Simulation summary

UZnBa2O6 [Fm-3m]
functional: r2SCAN shifted to the HSE06 gap
static refractive index n(0): 2.05
electronic contribution to the dielectric constant: 4.21
optical constant n at 589 nm: 2.10
Abbe number Vd: 32
photon energy hν at the 1 per micron onset of direct absorption: 4.53 eV
theoretical absorption edge offset above Eg: 0.91 eV

VTaLi2Se4 [P-6m2]
functional: r2SCAN meta-GGA
E_f: -1.13 eV/atom

Ti2Ca2SrO7 [I4/mmm]
functional: r2SCAN meta-GGA
Vzz at the Sr nucleus: 2.15 ×10²¹ V/m²
Sr quadrupolar asymmetry parameter ηQ: 0.00
size of the Sr NMR quadrupolar coupling CQ: 15.8 MHz
highest Sr NQR frequency: 2.64 MHz
Vzz at the Ca nucleus: -3.85 ×10²¹ V/m²
Ca quadrupolar asymmetry parameter ηQ: 0.00

Ti6RhS12 [C2/m]
functional: r2SCAN meta-GGA
second-order elastic constant C46: -7.8 GPa

MoCrO4 [C2/c]
functional: r2SCAN+U
electron DOS effective mass: 3.0 mₑ
Nc at room temperature: 1.3e+20 cm^-3
energy of the next same-spin conduction band above the lowest conduction band: 0.21 eV
separation between Ec↑ and Ec↓: 0.38 eV
mh*: 2.2 mₑ
hole DOS mass mdh: 1.6 mₑ

MnAgI4 [I-4]
functional: r2SCAN+U+rVV10
Vzz at the I nucleus: -20.0 ×10²¹ V/m²
I quadrupolar asymmetry parameter ηQ: 0.68
size of the I NMR quadrupolar coupling CQ: 332 MHz
highest I NQR frequency: 92.8 MHz

CrLi3O4 [P2_12_12_1]
functional: r2SCAN+U
nearest-neighbour Cr–O distance: 1.70 Å
nearest-neighbour Li–O distance: 1.92 Å

Sn6Ca10F [I-42m]
functional: r2SCAN meta-GGA
average QTAIM atomic volume of Ca: 16.5 Å^3
average QTAIM atomic volume of Sn: 53.7 Å^3
average QTAIM atomic volume of F: 15.9 Å^3

In2PtYb [Cmcm]
functional: r2SCAN meta-GGA
unscreened intraband plasma energy: 4.01 eV
lowest principal unscreened plasma frequency: 3.67 eV
lowest plasmon excitation energy: 12.12 eV
plasmonic figure of merit −ε′/ε″ at 633 nm: 0.20
total solar absorptance of an opaque surface: 40 %
visible light transmittance of a 10 nm film: 27 %

RuCo2Mn3As3 [Amm2]
functional: r2SCAN meta-GGA
Vzz at the Co nucleus: -2.98 ×10²¹ V/m²
Co quadrupolar asymmetry parameter ηQ: 0.45
size of the Co NMR quadrupolar coupling CQ: 30.3 MHz
highest Co NQR frequency: 6.35 MHz
Vzz at the Ru nucleus: 1.17 ×10²¹ V/m²
Ru quadrupolar asymmetry parameter ηQ: 0.31

Rb2NaP [P63/mmc]
functional: r2SCAN+rVV10
electron DOS effective mass: 0.18 mₑ
Nc at room temperature: 1.9e+18 cm^-3
CB1–CB2 separation: 1.92 eV
mh*: 3.3 mₑ
hole DOS mass mdh: 7.2 mₑ
effective density of states in the valence band at room temperature: 4.8e+20 cm^-3

V2ThBaO8 [P-3m1]
functional: r2SCAN meta-GGA
electron DOS effective mass: 3.9 mₑ
Nc at room temperature: 1.9e+20 cm^-3
CB1–CB2 separation: 0.00 eV
mh*: 3.1 mₑ
hole DOS mass mdh: 5.6 mₑ
effective density of states in the valence band at room temperature: 3.4e+20 cm^-3

CsZnF4 [C2/c]
functional: r2SCAN meta-GGA
average QTAIM atomic volume of Cs: 32.8 Å^3
average QTAIM atomic volume of Zn: 7.5 Å^3
average QTAIM atomic volume of F: 14.4 Å^3

La3Zn4Ge2 [C2/m]
functional: r2SCAN meta-GGA
average imaginary part of the interband relative permittivity (800–2500 nm): 28

TiMg14Ca [P-6m2]
functional: r2SCAN meta-GGA
total magnetic moment per atom: 0.00 Bohr magnetons per atom

C6H16N2O7P2Zn [P-1]
functional: r2SCAN+rVV10
pressure coefficient of the band gap dE_g/dP: 71.2 meV/GPa
theoretical band gap volume deformation potential: -1.82 eV
theoretical dE_g^dir/d ln V: -2.52 eV
bulk modulus: 25.5 GPa

HfNb2Ga4 [I4/mmm]
functional: r2SCAN meta-GGA
4p orbital population per Ga atom (occupied states): 2.2
mean energy of the filled gallium 4p states measured from the Fermi level: -3.56 eV

ZnAg5Sc6 [Cmmm]
functional: r2SCAN meta-GGA
mean Bader effective charge QB of Sc: 1.53 e
mean Bader effective charge QB of Ag: -1.57 e
mean Bader effective charge QB of Zn: -1.34 e

ZrHfC2 [P4/mmm]
functional: r2SCAN meta-GGA
bulk elastic modulus: 238 GPa

Nb3CaS6 [P6_322]
functional: r2SCAN meta-GGA
E_f: -1.58 eV/atom

Bi2Mn3Ba2O2 [I4/mmm]
functional: r2SCAN meta-GGA
total magnetic moment per atom: 0.00 Bohr magnetons per atom

CaTa2O6 [Pm-3]
functional: r2SCAN meta-GGA
valence-band separation Ev1 − Ev2: 0.00 eV

TaC10N2H10Cl4 [C2/m]
functional: r2SCAN+rVV10
electron DOS effective mass: 6.6 mₑ
Nc at room temperature: 4.2e+20 cm^-3
energy of the next same-spin conduction band above the lowest conduction band: 0.17 eV
mh*: 9.7 mₑ
hole DOS mass mdh: 6.2 mₑ
effective density of states in the valence band at room temperature: 3.9e+20 cm^-3

Rh5Zn4Ga [P4/mmm]
functional: r2SCAN meta-GGA
atomic volume: 13.3 Å^3/atom

GaYSr2Te5 [Cmc2_1]
functional: r2SCAN+rVV10 shifted to the HSE06 gap
static refractive index n(0): 2.79
electronic contribution to the dielectric constant: 7.78
optical constant n at 589 nm: 3.05
birefringence in the long-wavelength limit: 0.150
Δn at 589 nm: 0.180
photon energy hν at the 1 per micron onset of direct absorption: 1.33 eV

Ga2CuSc2 [P4/mbm]
functional: r2SCAN meta-GGA
reflectance at 450 nm: 51 %
reflectance at 550 nm: 49 %
reflectance at 633 nm: 53 %
reflectance at 650 nm: 55 %

In3Mg4 [Immm]
functional: r2SCAN meta-GGA
second-order elastic constant C11: 70.3 GPa
second-order elastic constant C12: 32.7 GPa
second-order elastic constant C13: 34.8 GPa
second-order elastic constant C22: 81.7 GPa
second-order elastic constant C23: 30.4 GPa
second-order elastic constant C33: 70.6 GPa

C7H8O3 [P-1]
functional: r2SCAN+rVV10
electron effective mass along an axis tilted 24 degrees from [1−11]: 7.5 mₑ
electron effective mass along an axis tilted 17 degrees from [1−1−1]: 12 mₑ
electron effective mass along an axis tilted 20 degrees from [11−1]: 36 mₑ

AgSc2 [I4/mmm]
functional: r2SCAN meta-GGA
Drude plasma energy ħΩ_p: 3.71 eV
r.m.s. Fermi speed: 3.60 ×10⁵ m/s
product of resistivity and mean free path: 15.7 ×10⁻¹⁶ Ω m²
minimum plasma energy ħω_p: 2.22 eV
largest intraband plasma frequency: 4.27 eV
ρ × λ (best axis): 12.6 ×10⁻¹⁶ Ω m²

ThRbTe2Cl [P2_1/m]
functional: r2SCAN meta-GGA
non-SOC r2SCAN band gap: 2.00 eV

Bi4SnSr2 [I4/mmm]
functional: r2SCAN+rVV10
DOS at the Fermi level (SOC included): 0.48 per eV per atom

SnAu3Y2 [Pmm2]
functional: r2SCAN meta-GGA
5p orbital population per Sn atom (occupied states): 3.1
mean energy of the filled tin 5p states measured from the Fermi level: -3.05 eV